Computed values

La–Al co-doped polar o-phase ZrO₂ (Pca2_1) with La on 6.25% and Al on 6.25% of cation sites, compensated by vacancies on 3.12% of O sites, fully relaxed (zero stress), one Zr₂₈La₂Al₂O₆₂ SQS realization, single ferroelectric domain, Voigt axes 1 ∥ long lattice vector and 3 ∥ P counted from fluorite | GGA-PBEsol (remark: not checked against measurements; the polar phase is strongly distorted) | C44: 56 GPa | C55: 48 GPa | C66: 75 GPa
polar orthorhombic HfO₂ with Si substituting for 6.25% of the cations, coherently strained (001) film, +1% biaxial, disorder represented by one Hf₃₀Si₂O₆₄ quasirandom cell, single ferroelectric domain, 1-axis long, 3-axis parallel to the fluorite-referenced polarization | r2SCAN+rVV10 (remark: not checked against measurements; the polar phase is strongly distorted) | C44: 83 GPa | C55: 42 GPa | C66: 85 GPa